Computed values

We ran revPBE on a sheet of HAlO2 and found that its E_vac − E_CBM is 1.1 eV.
When a 2D sheet of Sb2SeTe2 (under an in-plane biaxial strain of -3%) is calculated with DFT (PBEsol) (remark: doubtful), the E_vac − E_CBM is 4.2 eV.
We ran HSE06 hybrid DFT on a sheet of ScSbS3 (remark: doubtful) and found that its E_vac − E_CBM is 3.9 eV.
When a sheet of ScSnSbS4 is calculated with DFT-LDA (remark: doubtful), the E_vac − E_CBM is 4.3 eV.